Dy₃InC (Pm3̄m, No. 221) by r²SCAN => K_0 85 GPa